DFT results

| formula | symmetry | case | method | remark | result |
|---|---|---|---|---|---|
| InSnI3 | C2/m | (001) surface, 11.6 Å film | r2SCAN-L | doubtful: it includes the strain energy of another functional's geometry | γ_surf 0.05 J m-2 |
| (010)-oriented NiFeB2 surface | P2_1/m, no. 11 | 7.5 Å thick layer | r²SCAN | - | average DOS within approximately ±0.2 eV of the Fermi level 0.461 states/eV per atom; spin polarization near the Fermi level -5.26 %; largest atomic spin magnetic moment 2.153 μB |
| (11-20)-oriented Np2NSb surface | R-3m, no. 166 | 5.0 Å thick layer | DFT-LDA | doubtful: it includes the strain energy of another functional's geometry | γ_surf 1.54 J m-2 |
| (11-20)-oriented Cd4MgS5 surface | R3m, no. 160 | 4.1 Å thick layer | r²SCAN | - | γ_surf 0.42 J m-2 |
| (10-10)-oriented Au2NiSc3 surface | P-3m1, no. 164 | 4.0 Å thick layer | HSE | doubtful: it includes the strain energy of another functional's geometry | γ_surf 1.33 J m-2 |
| (11-20)-oriented AlPt2Ba2 surface | R-3m, no. 166 | 6.5 Å thick layer | PET-MAD-S 1.6 (machine-learned potential) | - | γ_surf 0.64 J m-2 |
| 3C-SiC | F-43m, no. 216 | Mn incorporated on the Si sublattice, substitution level 1/16 | r²SCAN | - | total spin magnetic moment of the cell 3 μB; largest atomic spin magnetic moment 2.783 μB |
| SnPb5S4Se2 | Pm, no. 6 | neutral Se vacancy (next to 6 Pb), periodic cell with 24 atoms | r²SCAN | - | mean radial shift ⟨Δr⟩ of the defect's first neighbours (negative if inward) -0.121 Å |
| (101)-oriented MoZrN surface | P4/nmm, no. 129 | 11.8 Å thick layer | PET-OMAD-S (machine-learned potential) | - | γ_surf 3.10 J m-2 |
| Pt6RhMn | I4/mmm, no. 139 | neutral Pt vacancy (site 1 of 2), 32-atom cell, chemical potentials of the pure elements | r²SCAN | doubtful | defect formation energy 1.28 eV |
| ZnSn4 | Ccce | - | GGA-PBEsol | - | formation energy from the elements 0.03 eV/atom |
| (10-10)-oriented RhLiRb2Br6 surface | P-3m1, no. 164 | 12.6 Å thick layer | TM | - | electron affinity (EA) 3.51 eV |
| (11-20)-oriented PtNi surface | P3m1, no. 156 | 4.0 Å thick layer | DFT-LDA | doubtful: it includes the strain energy of another functional's geometry | γ_surf 2.87 J m-2 |
| Al4In4P7As | Pm, no. 6 | Ga incorporated on the In sublattice (site 3 of 4), substitution level 1/8 | GGA-PBEsol | - | ΔE_sub -0.37 eV |
| W3Si4 | I4/mmm | (100) surface, 6.3 Å film | BLYP | - | workfunction 3.96 eV |
| cubic perovskite SrGeO3 | - | Zr incorporated on the Sr sublattice, substitution level 1/8 | rev-vdW-DF2 | doubtful: it includes the strain energy of another functional's geometry | ΔE_sub -0.08 eV |
| (110)-oriented GaCuHf2 surface | Fm-3m, no. 225 | 9.2 Å thick layer | SevenNet-l3i5 (machine-learned potential) | - | γ_surf 1.24 J m-2 |
| CoTaZrSi2 | I-4m2, no. 119 | - | GGA-PBEsol | - | single-crystal elastic constant C13 129.4 GPa; single-crystal elastic constant C33 290.4 GPa; single-crystal elastic constant C44 41.04 GPa; largest atomic spin magnetic moment 1.053 μB; Poisson's ratio from the Hill-averaged bulk and shear moduli 0.359; longitudinal acoustic velocity (polycrystalline average) 5.436 km s⁻¹ |
| TlNaS3 | Cm, no. 8 | As incorporated on the S sublattice (next to 2 S), substitution level 1/18 | optB88-vdW | - | total spin magnetic moment of the cell 0.999 μB; largest atomic spin magnetic moment 0.238 μB |
| (010)-oriented HgBa2AsSb surface | P2_1/m, no. 11 | 4.7 Å thick layer | r²SCAN | - | E_vac − E_VBM 3.80 eV |
| Al2Zn3Mg2 | C2/m, no. 12 | - | HSE12 | - | average DOS within approximately ±0.2 eV of the Fermi level 0.254 states/eV per atom |
| (11-20)-oriented VMnInF6 surface | P312, no. 149 | 11.0 Å thick layer | HSE | - | magnetization M 0.78 μB/atom |
| (110)-oriented AlInTi2 surface | P4/mmm, no. 123 | 6.1 Å thick layer | r²SCAN | - | γ_surf 1.59 J m-2 |
| W3Ge | Pm-3n, no. 223 | neutral Ge-on-W antisite, periodic cell with 32 atoms | r²SCAN | - | average DOS within approximately ±0.4 eV of the Fermi level 0.452 states/eV per atom |